Calculations on Y8Si3Ge5O28 (P1) with LAK yield a theoretical VBM–CBM gap of 5.22 eV.
Calculations on the Co₂NiRh(100) surface (I4/mmm, No. 139) (7.1 Å thick) with r2SCAN meta-GGA yield a net magnetic moment μ of 1.46 μB per atom.
Calculations on an arsenic substitutional on tellurium (site 2 of 4) in Cd₄STe₄Zn (Cm, No. 8) (sublattice concentration 1/12) with r2SCAN meta-GGA yield a lattice parameter a of 7.670 angstrom, a b-axis lattice constant of 4.436 angstrom, a lattice constant c of 18.56 angstrom, a doped-site bond distance d_avg, averaged over the 4 nearest neighbours of 2.491 angstrom and a volume change per atom of -1.669 %.
With HSE06 hybrid DFT, we obtain for the GeHfTe(100) surface (P4/nmm, No. 129) (3.8 Å thick) a theoretical VBM–CBM gap of 0.00 eV.
With DFT-LDA, we obtain for a neutral missing sulfur atom in Bi₂Cu₂LaO₄S₂ (I4/mmm, No. 139) (33-atom supercell) a density of states N(E) averaged over approximately EF ± 0.4 eV of 0.256 states/eV per atom.
Calculations on the EuGeLi₂S₄(100) surface (I-42m, No. 121) (16.2 Å thick) with r2SCAN meta-GGA yield a maximum site-projected spin moment of 6.914 μ_B.
With DFT-LDA, we obtain for La9ScSn2 (P4/mmm) a density of states N(E) averaged over approximately EF ± 0.4 eV of 1.233 states/eV per atom.
With r2SCAN meta-GGA, we obtain for FeIr₂Mg (Fm-3m, No. 225) a transverse sound velocity vt of the polycrystalline aggregate of 2.787 km/s and a θD^el of 384.1 K.